First-principles data

Calculations on tetragonal Al$_{4}$NiPt$_{3}$ (P4/mmm) with MS-B86bl yield a N(E) within ~0.4 eV of E$_{F}$ of 0.372 states/eV per atom.

Calculations on a neutral Ga-on-Se antisite defect (GaSe) (next to 1 Ga and 3 In) in rhombohedral ordered In$_{1.5}$Ga$_{1.5}$Se$_{4}$ (R$\bar{3}$m) (28-atom cell) with r2SCAN yield a N(E) within ~0.4 eV of E$_{F}$ of 0.226 states/eV per atom.

Calculations on tetragonal Bi$_{9}$La$_{2}$Sr (P4/mmm) with EV93 yield a N(E) within ~0.4 eV of E$_{F}$ of 0.566 states/eV per atom.

Calculations on Ag at the Ni position (AgNi) (site 3 of 5) in rhombohedral Ni$_{5}$Pt$_{3}$ (R3m) (20% Ag) with r2SCAN yield a N(E) within ~0.4 eV of E$_{F}$ of 0.797 states/eV per atom, a spin polarization near the Fermi level of -55.49 %, a total magnetic moment per cell of 4.15 μ_B and a maximum atom-resolved spin moment of 1.065 μ_B.

Calculations on a neutral Y vacancy in YSc7 (Fm-3m) (32-atom cell) with HISS yield a N(E) within ~0.4 eV of E$_{F}$ of 1.398 states/eV per atom.

With PBEsol, we obtain for monoclinic VBa$_{2}$O$_{4}$ (P2$_{1}$/c) a N(E) within ~0.4 eV of E$_{F}$ of 0.359 states/eV per atom, a spin polarization near the Fermi level of 88.99 % and a maximum atom-resolved spin moment of 0.660 μ_B.

With PBEsol, we obtain for Sr2MnCu3As4 (P-4m2) (remark: not the ground state) a N(E) within ~0.4 eV of E$_{F}$ of 0.356 states/eV per atom, a spin polarization near the Fermi level of -14.22 %, a Voigt–Reuss–Hill shear modulus of 40.74 GPa, a Young's modulus (Voigt–Reuss–Hill average) of 104.0 GPa, an elastic modulus C$_{11}$ of 120.1 GPa and an elastic modulus C$_{12}$ of 48.05 GPa.

Calculations on ScMn2C2 (Fddd) with r2SCAN+rVV10 yield a N(E) within ~0.4 eV of E$_{F}$ of 0.654 states/eV per atom.

Calculations on L21 AlCu$_{2}$Ti with WC yield a N(E) within ~0.4 eV of E$_{F}$ of 0.450 states/eV per atom.

Calculations on orthorhombic MoW$_{2}$Ta$_{2}$Si$_{10}$ (Fmm2) with HSE06 yield a N(E) within ~0.4 eV of E$_{F}$ of 0.175 states/eV per atom.

Calculations on orthorhombic Al$_{3}$Au$_{2}$IrZrHf$_{2}$ (Amm2) with rev-vdW-DF2 yield a N(E) within ~0.4 eV of E$_{F}$ of 0.567 states/eV per atom.

Calculations on rhombohedral Y$_{8}$SiTe$_{3}$Se$_{3}$ (R$\bar{3}$m) with TM yield a N(E) within ~0.4 eV of E$_{F}$ of 0.458 states/eV per atom.

With BEEF-vdW, we obtain for Li at the Au position (LiAu) (9-fold site) in orthorhombic Au$_{4}$Mg$_{4}$Sr$_{3}$ (Immm) (1 in 12) a N(E) within ~0.4 eV of E$_{F}$ of 0.510 states/eV per atom.

With PBEsol, we obtain for a neutral Ni monovacancy (VNi) (site 2 of 3) in tetragonal CuNi$_{4}$Y$_{2}$As$_{3}$ (P$\bar{4}$m2) (30-atom cell) a N(E) within ~0.4 eV of E$_{F}$ of 0.550 states/eV per atom.

With SG4, we obtain for tetragonal CoIr$_{4}$Ru$_{4}$ (I4/mmm) a N(E) within ~0.4 eV of E$_{F}$ of 1.000 states/eV per atom.

With PBEsol, we obtain for a neutral Bi monovacancy (VBi) in tetragonal Bi$_{4}$Y$_{5}$Te (I4/m) (30-atom cell) a N(E) within ~0.4 eV of E$_{F}$ of 0.352 states/eV per atom.

Calculations on tetragonal Al$_{8}$PtCu$_{3}$Ti$_{4}$ (I4/mmm) with PBEsol (remark: doubtful: the average over energy may be far from the value at the Fermi level itself, and can even change the other way) yield a N(E) within ~0.4 eV of E$_{F}$ of 0.482 states/eV per atom.

With HSE06, we obtain for I at the Te position (ITe) in a sheet of GeTiTe$_{3}$ (1 in 24) (remark: doubtful: the cells may be in different spin or electronic states, so their differences needn't come from the stated change) a N(E) within ~0.4 eV of E$_{F}$ of 0.269 states/eV per atom.

Calculations on Sc3BiN (R-3m) with r2SCAN+SOC yield a N(E) within ~0.4 eV of E$_{F}$ of 0.891 states/eV per atom.

Calculations on Pd at the Au position (PdAu) in tetragonal Cu$_{2}$AuMg (I4/mmm) (20% Pd) with WC yield a N(E) within ~0.4 eV of E$_{F}$ of 0.305 states/eV per atom.

Calculations on Cd at the Sn position (CdSn) (5-fold site) in orthorhombic Sn$_{3}$AuPt$_{4}$Ca$_{2}$ (C222) (1 in 9) with PBEsol yield a N(E) within ~0.4 eV of E$_{F}$ of 0.400 states/eV per atom.

Calculations on Ge at the Al position (GeAl) in triclinic AlAg$_{2}$TeSe$_{4}$ (P1) (1 in 4) with HSE06 yield a N(E) within ~0.4 eV of E$_{F}$ of 0.309 states/eV per atom.

Calculations on Zn at the Pd position (ZnPd) (site 1 of 4) in tetragonal Pd$_{9}$TaSb$_{2}$ (P4/mmm) (11.1% Zn) with r2SCAN yield a N(E) within ~0.4 eV of E$_{F}$ of 0.742 states/eV per atom.

Calculations on Cd substituting for Ga (14-fold site) in Ru3PtGa4 (R-3m) (1 in 16) with r2SCAN yield a N(E) within ~0.4 eV of E$_{F}$ of 0.379 states/eV per atom.

With HSE06, we obtain for a neutral Mg monovacancy (VMg) in orthorhombic Sn$_{2}$Ir$_{2}$Mg (Pmmn) (30-atom cell) a N(E) within ~0.4 eV of E$_{F}$ of 0.338 states/eV per atom.

With HSE06, we obtain for tetragonal RhLa$_{4}$ (I4$_{1}$/amd) a N(E) within ~0.4 eV of E$_{F}$ of 0.936 states/eV per atom.

Calculations on Pd4Se2Te5S (P1) with rVV10 yield a N(E) within ~0.4 eV of E$_{F}$ of 0.607 states/eV per atom.

With r2SCAN-L, we obtain for tetragonal W$_{3}$V$_{3}$N$_{4}$ (P4mm) a N(E) within ~0.4 eV of E$_{F}$ of 0.502 states/eV per atom.

With HSE12s, we obtain for a neutral B monovacancy (VB) in hexagonal Al$_{2}$ScB$_{6}$ (P6/mmm) (54-atom cell) a N(E) within ~0.4 eV of E$_{F}$ of 0.154 states/eV per atom.

With LDA, we obtain for Pb at the Ga position (PbGa) in hexagonal GaAg$_{3}$Au$_{3}$ (P6$_{3}$/m) (1 in 4) a N(E) within ~0.4 eV of E$_{F}$ of 0.288 states/eV per atom.

With r2SCAN, we obtain for cubic Co$_{3}$BSn (Pm$\bar{3}$m) a N(E) within ~0.4 eV of E$_{F}$ of 0.767 states/eV per atom.

With MGGAC, we obtain for Rh at the Co position (RhCo) in orthorhombic CoLaC$_{2}$ (Amm2) (1 in 8) a N(E) within ~0.4 eV of E$_{F}$ of 0.377 states/eV per atom.